DFT results

According to r2SCAN meta-GGA, the recoil ejection of Cl from the surface of (0001)-oriented ruthenium with 7.9 × 10¹⁴ chlorine atoms/cm² added to its bare surface (topmost Cl, bonded to 3 Ru atoms of the slab, initial velocity along the outward normal, 0.76 nm² supercell, T = 0 K) (remark: this method missed its lab check on differences between elements' cohesive energies) has a frozen-atom removal energy (to take neutral Cl far away with every atom frozen) of 3.22 eV.